Relaxed structures from a DFT study of Fe on Pd's site in free-standing monolayer PdSe2 (pentagonal)

They can include metastable forms and reference structures, such as a clean host or a free molecule. Learned potentials proposed many of the starting structures, and made any amorphous part.

A slab (FePd23Se48, charge +2), relaxed in r2SCAN+rVV10:
72
Lattice="16.9274 11.692 0 -16.9274 11.692 0 0 0 18" pbc="T T F"
Se -2.892 4.324 7.81
Se -1.243 7.254 7.804
Se -2.856 10.178 7.849
Se -1.256 1.401 7.861
Se 14.079 10.114 7.941
Se 8.431 10.159 7.935
Se -1.221 13.085 7.883
Se 10.036 13.095 7.914
Se -2.852 16.005 7.918
Se -6.911 7.25 7.987
Se 10.039 7.233 7.967
Se 2.841 10.176 7.957
Se 4.418 13.131 8.033
Se 8.404 16.016 8.014
Se 4.444 7.229 8.077
Se -6.919 13.069 8.059
Se -8.521 15.995 8.093
Se -1.201 18.924 8.05
Se 2.954 4.295 8.186
Se -8.544 10.191 8.207
Se 2.814 16.083 8.193
Se 4.419 19.009 8.488
Pd -0.676 3.633 8.57
Pd -3.451 6.55 8.604
Pd -0.636 9.469 8.598
Pd 13.483 12.377 8.639
Pd 2.198 6.529 8.747
Pd -6.27 9.472 8.749
Pd 10.656 9.472 8.692
Pd -3.438 12.397 8.661
Pd 2.196 12.395 8.731
Pd 7.841 12.389 8.721
Pd -6.267 15.308 8.747
Pd -0.644 15.294 8.716
Pd 10.647 15.321 8.684
Pd -3.441 18.234 8.719
Pd 7.852 6.566 8.815
Pd 5.035 9.483 8.777
Pd -9.073 6.531 8.885
Pd 5.023 15.327 8.906
Pd -0.68 21.143 8.884
Pd -9.057 12.423 9.063
Pd 2.178 18.25 9.112
Pd 5.104 3.656 9.153
Se -14.064 10.314 9.324
Se -12.672 13.11 9.307
Se -0.006 0.054 9.376
Se -4.049 2.93 9.367
Se 1.467 2.871 9.381
Se -5.64 5.855 9.438
Se -0.08 5.872 9.356
Se -4.022 8.779 9.393
Se 1.56 8.776 9.407
Pd -11.828 9.451 9.446
Se -0.043 11.684 9.414
Se 11.266 11.711 9.418
Fe -14.76 12.401 9.379
Se 7.275 8.824 9.537
Se -5.616 11.691 9.508
Se 5.632 11.714 9.523
Se -4.033 14.621 9.458
Se -5.651 17.543 9.466
Se -4.07 20.465 9.487
Se 1.542 14.586 9.553
Se 7.267 14.595 9.556
Se -0.1 17.482 9.604
Se 5.666 5.943 9.68
Se -9.532 8.719 9.817
Se -9.539 14.71 9.821
Se 5.703 17.485 9.793
Se 1.336 20.338 9.99
Se -11.045 11.632 10.196

A slab (FePd23Se48, charge +2, net moment 4 μB), relaxed in r2SCAN+rVV10:
72
Lattice="16.9274 11.692 0 -16.9274 11.692 0 0 0 18" pbc="T T F"
Se -1.23 1.4 8.198
Se -2.847 4.315 8.237
Se 2.83 4.339 8.21
Se -6.864 7.237 8.24
Se -1.233 7.243 8.221
Se 10.06 7.242 8.249
Se 14.078 10.147 8.237
Se -8.484 10.175 8.247
Se -2.845 10.162 8.228
Se 2.81 10.163 8.242
Se -6.878 13.088 8.239
Se -1.226 13.084 8.234
Se -8.481 16.019 8.242
Se -2.843 16.008 8.232
Se -1.227 18.934 8.238
Se 4.424 7.246 8.258
Se -14.125 10.177 8.318
Se 8.447 10.169 8.27
Se -12.546 13.071 8.292
Se 4.424 13.094 8.271
Se 10.067 13.081 8.254
Se 2.807 16.006 8.253
Se 8.45 16.011 8.267
Se 4.432 18.928 8.269
Pd -0.628 3.626 8.967
Pd 5.027 3.631 9.002
Pd -9.081 6.55 9.015
Pd -3.444 6.546 8.993
Pd 7.846 6.549 9.019
Pd 2.197 6.55 8.993
Pd -11.897 9.468 9.034
Pd -6.267 9.472 9
Pd -0.623 9.469 8.982
Pd 5.025 9.472 9.026
Pd 10.668 9.471 9.014
Fe -14.728 12.393 8.998
Pd -9.094 12.403 9.012
Pd -3.448 12.394 8.983
Pd 2.201 12.393 9.006
Pd 7.849 12.394 9.031
Pd 13.495 12.384 8.994
Pd -6.267 15.318 9.003
Pd -0.623 15.315 8.988
Pd 5.025 15.319 9.029
Pd 10.67 15.315 9.012
Pd -3.444 18.238 8.995
Pd 2.205 18.238 9.015
Pd -0.626 21.157 9.003
Se 0.02 0.027 9.707
Se 1.6 2.917 9.681
Se -0.03 5.858 9.736
Se -4.048 8.776 9.744
Se -0.023 11.693 9.744
Se -4.045 14.619 9.745
Se -4.04 2.921 9.761
Se -5.66 5.859 9.771
Se 5.628 5.851 9.772
Se -9.679 8.781 9.769
Se 1.594 8.78 9.759
Se 7.245 8.78 9.784
Se -11.298 11.695 9.802
Se -5.665 11.706 9.76
Se 5.628 11.703 9.779
Se 11.282 11.701 9.775
Se -9.678 14.64 9.772
Se 1.592 14.624 9.772
Se 7.247 14.627 9.785
Se -5.658 17.547 9.767
Se -0.021 17.542 9.754
Se 5.634 17.546 9.787
Se -4.043 20.461 9.77
Se 1.572 20.45 9.794

A slab (FePd23Se48, net moment 2 μB), relaxed in r2SCAN+rVV10:
72
Lattice="16.9274 11.692 0 -16.9274 11.692 0 0 0 18" pbc="T T F"
Se -1.227 1.39 8.214
Se -2.847 4.32 8.215
Se 2.835 4.329 8.227
Se -6.871 7.242 8.244
Se -1.228 7.245 8.221
Se 4.424 7.244 8.25
Se 10.061 7.242 8.245
Se -2.838 10.166 8.232
Se 2.811 10.165 8.246
Se 8.45 10.165 8.246
Se 14.087 10.161 8.23
Se -6.873 13.088 8.249
Se -1.227 13.087 8.237
Se 10.059 13.088 8.243
Se -8.479 16.011 8.249
Se -2.839 16.009 8.24
Se -1.232 18.931 8.237
Se -14.106 10.222 8.337
Se -8.483 10.165 8.253
Se -12.563 13.087 8.285
Se 4.418 13.089 8.253
Se 2.812 16.015 8.255
Se 8.448 16.011 8.25
Se 4.416 18.944 8.276
Pd -0.63 3.622 8.947
Pd 5.028 3.629 9.02
Pd -9.083 6.547 9.014
Pd -3.441 6.549 8.987
Pd 2.203 6.545 8.991
Pd 7.846 6.549 9.008
Pd -6.263 9.471 9.002
Pd -0.622 9.47 8.99
Pd 5.025 9.472 9.012
Pd 10.666 9.471 9.003
Fe -14.726 12.393 9.001
Pd -9.088 12.397 9.011
Pd -3.443 12.393 8.999
Pd 2.201 12.394 9.005
Pd 7.845 12.394 9.008
Pd 13.491 12.39 8.992
Pd -6.263 15.316 9.006
Pd -0.622 15.315 8.997
Pd 5.025 15.317 9.016
Pd 10.666 15.317 9.001
Pd -3.444 18.238 9.001
Pd 2.199 18.243 9.016
Pd -0.626 21.159 8.987
Pd -11.896 9.473 9.052
Se -4.041 2.931 9.748
Se 1.579 2.872 9.663
Se -0.015 5.842 9.726
Se -16.89 11.701 9.718
Se -5.653 5.854 9.758
Se 5.634 5.856 9.771
Se -9.679 8.776 9.784
Se -4.045 8.776 9.753
Se 1.59 8.772 9.753
Se 7.242 8.779 9.769
Se -11.298 11.703 9.786
Se -5.656 11.699 9.763
Se -0.017 11.697 9.756
Se 5.63 11.701 9.771
Se 11.277 11.701 9.758
Se -9.685 14.625 9.776
Se -4.047 14.622 9.763
Se 1.591 14.622 9.763
Se 7.241 14.622 9.773
Se -5.658 17.546 9.766
Se -0.022 17.544 9.759
Se 5.631 17.544 9.782
Se -4.045 20.469 9.76
Se 1.568 20.459 9.778

A slab (FePd23Se48, net moment 2 μB), relaxed in r2SCAN+rVV10:
72
Lattice="16.9274 11.692 0 -16.9274 11.692 0 0 0 18" pbc="T T F"
Se -2.818 4.301 7.817
Se -1.204 7.223 7.821
Se 10.053 7.232 7.835
Se -2.826 10.164 7.794
Se 8.441 10.161 7.829
Se -1.204 13.091 7.841
Se 10.048 13.092 7.819
Se -6.905 7.247 7.862
Se 4.417 7.208 7.942
Se 14.162 10.144 7.918
Se 2.818 10.176 7.884
Se -6.9 13.079 7.876
Se -8.515 15.988 7.93
Se -2.815 16.02 7.872
Se 8.415 16.024 7.894
Se -1.171 1.366 7.979
Se -8.534 10.181 8.02
Se 4.399 13.152 7.962
Se 2.858 4.241 8.114
Se -1.167 18.934 8.062
Se 2.8 16.131 8.207
Pd -3.434 6.538 8.556
Pd 7.852 6.548 8.648
Pd -6.268 9.47 8.61
Pd -0.621 9.46 8.578
Pd 5.024 9.466 8.644
Pd 10.663 9.467 8.58
Pd -3.43 12.39 8.57
Pd 7.845 12.39 8.608
Pd 13.501 12.38 8.615
Se -12.592 12.958 8.583
Pd -6.267 15.309 8.611
Pd 10.655 15.318 8.582
Se 4.324 19.111 8.565
Pd -0.639 3.618 8.683
Pd -9.075 6.546 8.747
Pd 2.205 6.519 8.704
Pd 2.197 12.397 8.682
Pd -0.631 15.295 8.701
Pd -3.434 18.239 8.654
Pd 5.02 15.347 8.822
Pd 5.046 3.588 8.95
Pd -9.038 12.407 8.854
Pd -0.624 21.155 8.908
Pd 2.146 18.268 9.197
Se -4.056 2.926 9.324
Se -5.642 5.851 9.334
Se -4.038 8.769 9.306
Se 11.27 11.698 9.327
Fe -14.77 12.358 9.322
Se -0.042 5.865 9.406
Se 1.582 8.771 9.371
Se 7.255 8.789 9.382
Se -5.631 11.696 9.353
Se -0.035 11.68 9.372
Se 5.641 11.695 9.396
Se -4.048 14.61 9.351
Se 7.271 14.603 9.431
Se -5.661 17.541 9.357
Se -4.065 20.47 9.388
Se 5.663 5.873 9.485
Pd -11.845 9.493 9.529
Se 1.553 14.582 9.533
Se 1.509 2.917 9.601
Se -9.543 8.752 9.646
Se -9.602 14.665 9.597
Se -0.133 17.473 9.644
Se 16.843 11.726 9.664
Se 5.717 17.512 9.682
Se -11.071 11.76 10.019
Se -13.995 10.363 10.206
Se 1.265 20.299 10.176

A slab (FePd23Se48, net moment 4 μB), relaxed in r2SCAN+rVV10:
72
Lattice="16.9274 11.692 0 -16.9274 11.692 0 0 0 18" pbc="T T F"
Se -12.507 13.129 8.03
Se -14.152 10.093 8.113
Se -6.863 7.23 8.23
Se -8.473 10.157 8.162
Se -2.837 10.164 8.222
Se -6.866 13.091 8.193
Se -1.228 13.092 8.225
Se -8.471 16.025 8.199
Se -2.836 16.019 8.227
Se 2.813 15.988 8.236
Se 4.417 18.894 8.199
Se -2.814 4.299 8.325
Se 2.766 4.331 8.275
Se -1.23 7.241 8.261
Se 4.412 7.243 8.256
Se 10.06 7.251 8.256
Se 2.812 10.166 8.256
Se 8.454 10.164 8.277
Se 14.101 10.173 8.334
Se 4.424 13.078 8.263
Se 10.07 13.085 8.292
Se 8.458 16 8.266
Se -1.224 18.949 8.258
Se -1.179 1.383 8.428
Pd 5.016 3.633 8.928
Pd -11.913 9.452 8.875
Pd -9.095 12.392 8.898
Pd -9.082 6.548 8.986
Pd -3.443 6.546 9.024
Pd 7.842 6.546 9.001
Pd 2.2 6.57 9.027
Pd -6.268 9.469 8.964
Pd -0.627 9.479 9
Pd 5.026 9.467 9.024
Pd 10.667 9.47 9.042
Fe -14.723 12.392 8.995
Pd -3.446 12.395 8.975
Pd 2.201 12.393 9.008
Pd 7.848 12.391 9.039
Pd -6.265 15.317 8.971
Pd -0.624 15.319 8.991
Pd 5.029 15.307 9.014
Pd 10.67 15.317 9.047
Pd -3.441 18.24 9.012
Pd 2.202 18.218 8.986
Pd -0.612 3.641 9.131
Pd 13.497 12.395 9.111
Pd -0.614 21.154 9.081
Se -11.348 11.711 9.577
Se -9.712 8.795 9.683
Se -4.056 8.785 9.745
Se -5.668 11.701 9.72
Se -9.699 14.613 9.678
Se -4.052 14.622 9.737
Se 1.637 20.457 9.733
Se -4.052 2.937 9.847
Se 5.626 5.836 9.754
Se -5.663 5.865 9.781
Se -0.016 5.89 9.811
Se 1.589 8.798 9.779
Se 7.238 8.767 9.786
Se -0.023 11.708 9.752
Se 5.63 11.695 9.79
Se 11.269 11.695 9.819
Se 1.589 14.621 9.76
Se 7.24 14.622 9.791
Se -5.657 17.535 9.757
Se -0.01 17.544 9.757
Se 5.632 17.546 9.751
Se -4.054 20.453 9.814
Se 1.626 2.995 9.887
Se -0.011 23.351 9.97

A slab (FePd23Se48, charge +1, net moment 3 μB), relaxed in r2SCAN+rVV10:
72
Lattice="16.9274 11.692 0 -16.9274 11.692 0 0 0 18" pbc="T T F"
Se -1.231 1.404 8.202
Se -2.844 4.321 8.24
Se 2.83 4.342 8.214
Se -6.867 7.237 8.243
Se -1.235 7.25 8.22
Se 4.415 7.245 8.248
Se 14.076 10.145 8.243
Se -8.481 10.172 8.245
Se -2.839 10.17 8.232
Se 2.813 10.168 8.247
Se -6.875 13.084 8.25
Se -1.228 13.088 8.243
Se 10.06 13.089 8.247
Se -8.474 16.016 8.23
Se -2.844 16.007 8.238
Se 10.058 7.246 8.253
Se -14.125 10.178 8.322
Se 8.451 10.163 8.25
Se -12.548 13.069 8.289
Se 4.42 13.087 8.256
Se 2.809 16.007 8.26
Se 8.45 16.005 8.26
Se -1.228 18.934 8.251
Se 4.434 18.921 8.265
Pd -0.628 3.63 8.973
Pd 5.028 3.63 8.995
Pd -9.081 6.545 9.014
Pd 7.843 6.55 9.005
Pd -3.445 6.551 8.998
Pd 2.193 6.55 8.995
Pd -11.898 9.465 9.029
Pd -6.266 9.47 9
Pd -0.623 9.473 8.992
Pd 5.027 9.471 9.015
Pd 10.667 9.473 9.014
Fe -14.727 12.393 8.998
Pd -9.093 12.402 9.012
Pd -3.445 12.397 9.003
Pd 2.201 12.394 9.01
Pd 7.847 12.391 9.015
Pd 13.495 12.385 8.994
Pd -6.265 15.315 9.002
Pd -0.626 15.317 9.003
Pd 5.025 15.315 9.025
Pd 10.669 15.318 9.013
Pd -3.442 18.238 9.009
Pd 2.208 18.238 9.019
Pd -0.628 21.157 9.011
Se 0.022 0.028 9.711
Se 1.598 2.914 9.679
Se -0.033 5.865 9.745
Se -4.042 2.924 9.763
Se -5.658 5.859 9.769
Se 5.629 5.852 9.761
Se -9.682 8.776 9.766
Se -4.048 8.782 9.754
Se 1.591 8.779 9.758
Se 7.246 8.78 9.778
Se -11.297 11.692 9.798
Se -5.659 11.698 9.767
Se -0.019 11.7 9.764
Se 5.63 11.7 9.776
Se 11.279 11.705 9.763
Se -9.677 14.641 9.764
Se -4.049 14.625 9.768
Se 1.588 14.621 9.773
Se 7.242 14.618 9.784
Se -5.656 17.543 9.764
Se -0.013 17.544 9.767
Se 5.638 17.539 9.792
Se 1.571 20.449 9.794
Se -4.05 20.464 9.782

A slab (FePd23Se48, charge +1, net moment 3 μB), relaxed in HSE06:
72
Lattice="17.0428 11.6918 0 -17.0428 11.6918 0 0 0 17" pbc="T T F"
Se -1.254 7.249 7.749
Se -8.522 16.017 7.744
Se -1.237 1.409 7.766
Se -2.841 4.316 7.78
Se 2.845 4.336 7.762
Se -6.923 7.235 7.755
Se 4.427 7.241 7.771
Se 10.114 7.244 7.767
Se -14.223 10.144 7.781
Se 14.184 10.144 7.77
Se -8.528 10.172 7.752
Se -2.849 10.168 7.751
Se 2.84 10.165 7.763
Se 8.517 10.161 7.764
Se -12.61 13.074 7.767
Se -6.931 13.082 7.764
Se -1.248 13.088 7.755
Se 4.44 13.083 7.763
Se 10.119 13.089 7.76
Se -2.854 16.007 7.751
Se 2.836 16.002 7.759
Se 8.518 16.005 7.77
Se -1.244 18.938 7.767
Se 4.459 18.908 7.752
Pd -0.627 3.64 8.522
Pd 5.061 3.63 8.492
Pd -9.143 6.547 8.499
Pd -3.469 6.553 8.498
Pd 2.203 6.558 8.51
Pd 7.895 6.551 8.499
Pd -11.987 9.461 8.487
Pd -6.31 9.472 8.492
Pd -0.628 9.478 8.492
Pd 5.059 9.472 8.509
Pd 10.737 9.474 8.507
Fe -14.83 12.398 8.514
Pd -9.153 12.403 8.502
Pd -3.47 12.399 8.494
Pd 2.215 12.396 8.499
Pd 7.899 12.393 8.504
Pd 13.584 12.388 8.499
Pd -6.308 15.317 8.492
Pd -0.63 15.32 8.491
Pd 5.057 15.314 8.506
Pd 10.74 15.319 8.506
Pd -3.465 18.24 8.501
Pd 2.225 18.235 8.494
Pd -0.632 21.161 8.518
Se -4.085 2.927 9.246
Se 1.606 2.962 9.242
Se -5.69 5.864 9.243
Se 5.674 5.854 9.237
Se -9.77 8.783 9.219
Se -4.088 8.786 9.227
Se 1.594 8.792 9.241
Se 7.283 8.785 9.249
Se -11.371 11.69 9.243
Se -5.689 11.702 9.238
Se -0.01 11.71 9.235
Se 5.677 11.704 9.243
Se 11.361 11.709 9.234
Se -9.752 14.647 9.232
Se -4.088 14.63 9.234
Se 1.59 14.627 9.236
Se 7.278 14.624 9.246
Se -5.685 17.547 9.233
Se 0.002 17.55 9.232
Se 5.684 17.543 9.249
Se -0.009 0.024 9.251
Se -0.031 5.887 9.252
Se -4.092 20.466 9.256
Se 1.581 20.453 9.251

A slab (FePd23Se48, net moment 2 μB), relaxed in HSE06:
72
Lattice="17.0428 11.6918 0 -17.0428 11.6918 0 0 0 17" pbc="T T F"
Se -2.852 4.315 7.748
Se -1.248 7.242 7.745
Se -1.239 1.39 7.761
Se 2.85 4.319 7.756
Se -6.928 7.238 7.763
Se 4.441 7.238 7.77
Se 10.116 7.239 7.77
Se -14.196 10.197 7.82
Se -8.529 10.162 7.765
Se -2.848 10.164 7.752
Se 2.839 10.162 7.766
Se 8.516 10.161 7.771
Se 14.194 10.16 7.76
Se -12.641 13.087 7.773
Se -6.929 13.085 7.766
Se -1.245 13.086 7.758
Se 4.439 13.085 7.772
Se 10.117 13.084 7.768
Se -8.528 16.008 7.769
Se -2.847 16.008 7.759
Se 2.84 16.01 7.775
Se 8.515 16.006 7.772
Se -1.248 18.932 7.758
Se 4.437 18.932 7.788
Pd -0.631 3.625 8.474
Pd 5.058 3.626 8.507
Pd -9.146 6.547 8.51
Pd -3.466 6.548 8.487
Pd 2.216 6.545 8.493
Pd 7.897 6.547 8.509
Pd -11.98 9.47 8.523
Pd -6.307 9.471 8.496
Pd -0.627 9.472 8.488
Pd 5.058 9.47 8.51
Pd 10.738 9.47 8.506
Fe -14.826 12.393 8.499
Pd -9.15 12.395 8.501
Pd -3.466 12.394 8.495
Pd 2.216 12.393 8.502
Pd 7.898 12.392 8.51
Pd 13.582 12.392 8.5
Pd -6.307 15.316 8.503
Pd -0.626 15.317 8.496
Pd 5.058 15.315 8.515
Pd 10.738 15.316 8.503
Pd -3.467 18.239 8.499
Pd 2.215 18.242 8.511
Pd -0.628 21.161 8.494
Se -4.081 2.935 9.233
Se 1.585 2.898 9.178
Se -5.683 5.857 9.234
Se -0.008 5.854 9.213
Se 5.677 5.854 9.245
Se -9.76 8.78 9.248
Se -4.084 8.78 9.227
Se 1.591 8.776 9.229
Se 7.278 8.779 9.248
Se -17.011 11.701 9.222
Se -11.372 11.706 9.234
Se -5.686 11.702 9.235
Se -0.007 11.701 9.231
Se 5.677 11.702 9.247
Se 11.362 11.703 9.238
Se -9.764 14.626 9.245
Se -4.085 14.625 9.235
Se 1.592 14.625 9.239
Se 7.279 14.624 9.249
Se -5.685 17.547 9.241
Se -0.01 17.55 9.233
Se -4.084 20.471 9.239
Se 1.582 20.469 9.244
Se 5.679 17.545 9.255

A slab (FePd23Se48, net moment 4 μB), relaxed in HSE06:
72
Lattice="17.0428 11.6918 0 -17.0428 11.6918 0 0 0 17" pbc="T T F"
Se -12.572 13.135 7.543
Se -14.232 10.073 7.616
Se -8.517 10.155 7.677
Se -2.846 10.159 7.743
Se -6.916 13.09 7.706
Se -1.243 13.086 7.744
Se -8.516 16.026 7.721
Se -2.845 16.013 7.743
Se 4.438 18.888 7.723
Se 2.802 4.327 7.805
Se -6.917 7.225 7.75
Se -1.25 7.238 7.784
Se 4.435 7.241 7.786
Se 10.117 7.248 7.781
Se 2.842 10.163 7.779
Se 8.518 10.162 7.806
Se 4.444 13.076 7.786
Se 10.125 13.082 7.823
Se 2.841 15.985 7.757
Se 8.525 15.996 7.79
Se -1.246 18.943 7.768
Se -2.83 4.297 7.855
Se 14.196 10.169 7.856
Se -1.21 1.381 7.957
Pd 5.062 3.637 8.432
Pd -11.99 9.45 8.366
Pd -9.146 12.392 8.394
Pd -9.143 6.547 8.483
Pd -3.468 6.547 8.528
Pd 7.897 6.548 8.508
Pd 2.216 6.569 8.529
Pd -6.308 9.469 8.458
Pd -0.63 9.478 8.5
Pd 5.06 9.469 8.53
Pd 10.735 9.469 8.548
Fe -14.825 12.393 8.494
Pd -3.467 12.394 8.47
Pd 2.216 12.393 8.508
Pd 7.898 12.392 8.545
Pd -6.304 15.317 8.466
Pd -0.628 15.317 8.485
Pd 5.062 15.308 8.515
Pd -3.466 18.237 8.506
Pd 2.216 18.217 8.483
Pd -0.621 3.643 8.639
Pd 13.578 12.394 8.614
Pd 10.74 15.317 8.554
Pd -0.63 21.149 8.576
Se -11.401 11.713 9.045
Se 5.677 5.842 9.243
Se -9.782 8.798 9.154
Se -4.094 8.79 9.223
Se -5.694 11.704 9.19
Se -0.012 11.71 9.23
Se -9.764 14.617 9.155
Se -4.086 14.623 9.209
Se 1.59 14.623 9.236
Se -5.686 17.537 9.235
Se -0.003 17.546 9.226
Se 5.682 17.548 9.229
Se 1.63 20.46 9.202
Se -4.093 2.94 9.333
Se -5.693 5.869 9.262
Se -0.006 5.895 9.287
Se 1.59 8.799 9.257
Se 7.276 8.772 9.272
Se 5.675 11.699 9.272
Se 11.349 11.697 9.306
Se 7.277 14.627 9.271
Se -4.095 20.451 9.291
Se 1.62 3.016 9.384
Se -0.034 23.345 9.457

A slab (FePd23Se48, charge +2, net moment 2 μB), relaxed in HSE06:
72
Lattice="17.0428 11.6918 0 -17.0428 11.6918 0 0 0 17" pbc="T T F"
Se -1.244 13.076 7.743
Se -2.85 16.009 7.749
Se 2.836 15.995 7.74
Se -1.245 18.934 7.742
Se 4.455 18.914 7.736
Se -1.24 1.405 7.759
Se -2.846 4.31 7.796
Se 2.848 4.329 7.771
Se -6.914 7.239 7.761
Se -1.249 7.234 7.768
Se 4.438 7.235 7.799
Se 10.115 7.243 7.77
Se -14.22 10.138 7.752
Se 2.83 10.144 7.767
Se 14.182 10.149 7.766
Se -8.528 10.173 7.751
Se -2.855 10.159 7.763
Se 8.512 10.17 7.788
Se -12.599 13.077 7.765
Se -6.934 13.091 7.758
Se 4.442 13.088 7.781
Se 10.131 13.08 7.781
Se -8.531 16.017 7.767
Se 8.528 16.013 7.767
Pd -0.626 3.632 8.526
Pd 5.063 3.628 8.51
Pd -3.468 6.547 8.512
Pd -9.142 6.552 8.491
Pd 2.207 6.551 8.53
Pd 7.898 6.55 8.524
Pd -11.985 9.461 8.473
Pd -6.311 9.476 8.504
Pd -0.628 9.469 8.494
Pd 5.054 9.468 8.525
Pd 10.738 9.472 8.515
Fe -14.826 12.393 8.491
Pd -9.152 12.402 8.504
Pd -3.47 12.395 8.481
Pd 2.211 12.388 8.485
Pd 7.906 12.401 8.53
Pd 13.585 12.385 8.512
Pd -6.309 15.322 8.502
Pd -0.623 15.314 8.47
Pd 5.063 15.318 8.494
Pd 10.743 15.316 8.516
Pd -3.467 18.239 8.486
Pd 2.222 18.232 8.472
Pd -0.631 21.156 8.496
Se -0.005 0.018 9.235
Se 1.608 2.95 9.243
Se -9.771 8.787 9.217
Se -4.089 8.78 9.231
Se -11.372 11.686 9.242
Se -5.694 11.715 9.235
Se -0.016 11.701 9.224
Se 5.676 11.704 9.232
Se -4.08 14.624 9.21
Se 1.599 14.623 9.224
Se 7.289 14.644 9.245
Se -0.005 17.546 9.211
Se 5.678 17.548 9.222
Se -5.686 17.555 9.242
Se -4.084 20.46 9.243
Se 1.586 20.452 9.231
Se -4.083 2.922 9.264
Se 5.678 5.847 9.263
Se -5.692 5.865 9.255
Se -0.028 5.872 9.263
Se 1.591 8.784 9.255
Se 7.282 8.788 9.263
Se 11.368 11.703 9.261
Se -9.752 14.64 9.255

A slab (FePd23Se48, charge -1, net moment 1 μB), relaxed in r2SCAN+rVV10:
72
Lattice="16.9274 11.692 0 -16.9274 11.692 0 0 0 18" pbc="T T F"
Se -1.245 1.387 8.129
Se -2.865 4.337 8.141
Se 2.842 4.325 8.213
Se -1.225 7.246 8.208
Se 10.068 7.231 8.235
Se 4.433 7.25 8.22
Se 2.803 10.169 8.229
Se 8.451 10.167 8.211
Se 14.105 10.17 8.181
Se 4.41 13.098 8.242
Se 10.055 13.089 8.199
Se 8.441 16.02 8.217
Se -6.875 7.253 8.251
Se -8.486 10.16 8.315
Se -2.843 10.167 8.256
Se -6.874 13.088 8.293
Se -1.23 13.083 8.263
Se -8.485 15.995 8.297
Se -2.836 16.004 8.283
Se 2.807 16.024 8.275
Se -1.233 18.912 8.26
Se 4.396 18.973 8.323
Se -14.077 10.268 8.379
Se -12.6 13.081 8.363
Pd -0.638 3.611 8.868
Pd 13.482 12.396 8.927
Pd 5.026 3.633 9.04
Pd -9.082 6.546 9.022
Pd -3.442 6.549 8.967
Pd 2.212 6.546 8.955
Pd 7.85 6.551 9.004
Pd -6.258 9.47 9.036
Pd -0.622 9.467 8.991
Pd 5.021 9.48 8.981
Pd 10.668 9.472 8.967
Fe -14.727 12.394 9.003
Pd -3.442 12.389 9.033
Pd 2.201 12.393 9.005
Pd 7.845 12.398 8.972
Pd -6.264 15.316 9.05
Pd -0.618 15.308 9.034
Pd 5.023 15.32 9.01
Pd 10.661 15.317 8.957
Pd -3.447 18.236 9.015
Pd -0.623 21.154 8.972
Pd -11.888 9.483 9.129
Pd -9.08 12.391 9.074
Pd 2.189 18.242 9.055
Se 1.549 2.827 9.626
Se -16.854 11.708 9.644
Se -4.038 2.938 9.679
Se -5.649 5.843 9.738
Se 0.002 5.814 9.676
Se 1.592 8.764 9.734
Se 7.238 8.785 9.734
Se 5.634 11.706 9.746
Se 11.277 11.703 9.713
Se 7.247 14.623 9.741
Se -4.038 20.485 9.72
Se 5.635 5.874 9.757
Se -9.659 8.757 9.849
Se -4.038 8.765 9.775
Se -5.652 11.695 9.802
Se -0.01 11.688 9.766
Se -9.703 14.614 9.83
Se -4.048 14.617 9.803
Se 1.6 14.617 9.782
Se -0.029 17.536 9.797
Se 5.63 17.542 9.787
Se -5.665 17.555 9.787
Se 1.561 20.464 9.797
Se -11.279 11.705 9.871

A slab (FePd23Se48, charge -1, net moment 3 μB), relaxed in r2SCAN+rVV10:
72
Lattice="16.9274 11.692 0 -16.9274 11.692 0 0 0 18" pbc="T T F"
Se -12.526 13.135 8.124
Se -6.865 7.236 8.231
Se -1.232 7.243 8.248
Se 10.067 7.248 8.248
Se -14.108 10.17 8.209
Se -8.474 10.153 8.189
Se -2.839 10.162 8.221
Se -6.855 13.096 8.193
Se -1.229 13.086 8.214
Se -8.474 16.021 8.223
Se -2.84 16.015 8.23
Se 2.817 15.991 8.226
Se -1.244 18.932 8.235
Se 4.399 18.929 8.237
Se -2.846 4.308 8.27
Se 2.809 4.347 8.275
Se 4.435 7.25 8.259
Se 2.812 10.165 8.26
Se 8.451 10.17 8.269
Se 14.082 10.18 8.29
Se 4.424 13.081 8.263
Se 10.065 13.084 8.286
Se 8.452 16.003 8.253
Se -1.217 1.372 8.368
Pd -9.073 12.39 8.925
Pd -0.632 3.635 9.036
Pd 5.042 3.64 8.975
Pd -9.08 6.546 8.991
Pd -3.446 6.549 9.009
Pd 2.216 6.574 9.01
Pd 7.853 6.552 9.006
Pd -11.895 9.46 8.954
Pd -6.262 9.471 8.971
Pd -0.627 9.478 8.995
Pd 5.027 9.475 9.029
Pd 10.662 9.469 9.034
Fe -14.729 12.39 8.983
Pd -3.443 12.392 8.975
Pd 2.201 12.394 9.003
Pd 7.845 12.396 9.034
Pd -6.26 15.318 8.981
Pd -0.624 15.314 8.98
Pd 5.029 15.309 9.008
Pd 10.664 15.317 9.033
Pd -3.452 18.236 9.007
Pd 2.187 18.213 8.989
Pd -0.64 21.149 9.029
Pd 13.474 12.397 9.083
Se -11.312 11.721 9.632
Se -9.684 8.787 9.728
Se -4.051 8.784 9.749
Se -5.663 11.702 9.722
Se -0.022 11.706 9.743
Se -9.682 14.607 9.722
Se -4.049 14.617 9.743
Se 1.591 14.623 9.746
Se -0.03 17.539 9.747
Se 1.599 20.445 9.716
Se -4.051 2.945 9.815
Se 1.582 2.916 9.764
Se -5.661 5.861 9.77
Se 0.004 5.856 9.757
Se 5.644 5.857 9.773
Se 1.584 8.794 9.776
Se 7.241 8.773 9.782
Se 5.63 11.703 9.795
Se 11.257 11.693 9.819
Se 7.241 14.628 9.784
Se -5.665 17.539 9.768
Se 5.633 17.546 9.751
Se -4.051 20.459 9.792
Se 0.006 23.346 9.876
